Within transition-state theory on rev-vdW-DF2//r²SCAN+rVV10, the reaction Hf(NMe2)4 → C8H23HfN4* + H* (by C-H scission; Hf(NMe2)4 = tetrakis(dimethylamido)hafnium) at a full inhibitor layer of 1,3-dimethylimidazol-2-ylidene (bound by IMe → C5H7N2* + ½ H2; 3.4 per nm²), less one molecule per cell, on bare Cu(111) (1.48 nm² cell, gas at 10 Pa) (remark: not checked against measurements; a product has no bond to the surface, and might desorb; from a constrained structure, not a true saddle; its electronic state is in doubt; the inhibitors move aside, over an unknown barrier; with estimated vibrations) is found to have a log10 of the backward rate constant (s⁻¹) at 250 °C of 10.8. The reaction O-H* + Ru(EtCp)2 → O-Ru(EtCp)* + EtCpH (Ru(EtCp)2 = bis(ethylcyclopentadienyl)ruthenium) at a full inhibitor layer of (dimethylamino)trimethylsilane (bound by SiMe3(NMe2) + H* → SiC3H9* + C2H7N; 3.9 per nm²), less one molecule per cell, on a-Ta2O5 with a surface OH coverage of 4.7 per nm² (1.27 nm² supercell, gas pressure 10 Pa) was studied in transition-state theory on r²SCAN+rVV10 (remark: not checked against measurements; one patch of a glass that a learned potential made; the slab has a lower form; with estimated vibrations), where its log10 of the backward rate constant (s⁻¹) at 250 °C equals 6.6, its EA (Arrhenius) for volatile product desorption at 250 °C equals 0.71 eV, its log10 of the product desorption prefactor in s⁻¹ (250 °C) equals 19.6, its log10[k_des(product) (s⁻¹)] at 250 °C equals 12.8 and its log10 of the reaction probability per impingement at T = 250 °C equals -24.8. The reaction [C5H7O2]* + HfCl4 → Cl* + [C5H7O2]HfCl3* at a full inhibitor layer of acetylacetone (enol) (bound by Hacac + OH* → C5H7O2* + H2O; 3.3 per nm²) on amorphous HfO2 with 6.7 OH per nm² (1.19 nm² cell, gas at 10 Pa) was studied in transition-state theory on optB88-vdW//r²SCAN+rVV10 (remark: not checked against measurements; from a constrained structure, not a true saddle; in the adsorbed product the ligand only bridges to the surface; one patch of a glass that a learned potential made; the top may be a constrained point on the way into the layer; with estimated vibrations), where its log10 of the backward rate constant (s⁻¹) at 250 °C equals 0.6. Within transition-state theory on rev-vdW-DF2//r²SCAN+rVV10, the reaction [C5H7O2]* + HfCl4 → Cl* + [C5H7O2]HfCl3* at a full inhibitor layer of acetylacetone (enol) (bound by Hacac + OH* → C5H7O2* + H2O; 2.8 per nm²) on wurtzite CoO(0001) with 5.7 bridging OH per nm² (a model of cobalt's native oxide) (1.40 nm² cell, gas at 10 Pa) (remark: not checked against measurements; from a constrained structure, not a true saddle; other bonds change too; this method nearly closes the oxide's gap; with estimated vibrations) is found to have a log10 of the backward rate constant (s⁻¹) at 250 °C of 1.3. The reaction PC4H11O3* + PC4H10O3* → P2C8H19O5* + H2O* at a full inhibitor layer of butylphosphonic acid (bound by BuPO3H2 → PC4H10O3* + ½ H2; 5.7 per nm²) on bare Ru(0001) (1.57 nm² cell) was studied in transition-state theory on r²SCAN+rVV10 (remark: this method missed its lab check on layers' densities and losses; a lower path may exist; other bonds change too; the products may lie far above their lowest places), where its log10 of the backward rate constant (s⁻¹) at 250 °C equals 7.3. Within transition-state theory on optB88-vdW//r²SCAN+rVV10, the reaction Ru(tmm)(CO)3 → C7H5O3Ru* + H* (by C-H scission; Ru(tmm)(CO)3 = tricarbonyl(trimethylenemethane)ruthenium) on bare molybdenum(110) (1.12 nm² supercell, gas pressure 10 Pa) (remark: r2SCAN+rVV10 missed its lab check on sticking probabilities; with estimated vibrations) is found to have a log10 of the backward rate constant (s⁻¹) at 250 °C of 5.3 and a log10 of the reaction probability per impingement at T = 250 °C of 0.0. The reaction O-H* + Mo(NtBu)2(NMe2)2 → O-Mo(NtBu)2(NMe2)* + HNMe2 (Mo(NtBu)2(NMe2)2 = bis(tert-butylimido)bis(dimethylamido)molybdenum) at a full inhibitor layer of bis(dimethylamino)dimethylsilane (bound by SiMe2(NMe2)2 + H* → SiC4H12N* + C2H7N; 1.8 per nm²) on a-Al2O3 with a surface OH coverage of 7.2 per nm² (1.11 nm² supercell, gas pressure 10 Pa) was studied in transition-state theory on r²SCAN+rVV10 (remark: not checked against measurements; an unconfirmed saddle; one patch of a glass that a learned potential made; the slab has a lower form; with estimated vibrations), where its log10 of the backward rate constant (s⁻¹) at 250 °C equals 9.5 and its log10 of the reaction probability per impingement at T = 250 °C equals -15.6. Within transition-state theory on optB88-vdW//r²SCAN+rVV10, the reaction OH* + phenol → OPh* + H2O on amorphous SiO2 with 4.1 OH per nm² (1.45 nm² cell, gas at 10 Pa) (remark: r2SCAN+rVV10 missed its lab check on sticking probabilities; one patch of a glass that a learned potential made; the slab has a lower form) is found to have a log10 of the backward rate constant (s⁻¹) at 250 °C of 3.1 and a log10 of the reaction probability per impingement at T = 250 °C of -6.8.